Calculated properties

Compound & Space group & Case & Method & Result \\
\hline
GePb3C3Sn & P3m1 & (11-20) surface, 9.9 Å film & GGA-PBEsol & surface energy per unit area 0.9 J/m² \\
TaNbC2 & P-6m2 & Cl substituting for C (next to 3 Nb and 2 Ta), 1 in 16 & LDA & length of lattice vector a 3.707 Å; unit cell dimension c 4.420 Å; mean distance between the dopant and its 5 nearest neighbours 2.511 Å; volume change per atom 3.362 % \\
LT-TiPtGe & - & (110) face, 6.3 Å slab & LDA & computed bandgap 0.0 eV \\
ZnSiSb2 & R3m & (11-20) surface, 4.3 Å film & GGA-PBE & valence band maximum below the vacuum level 5.0 eV \\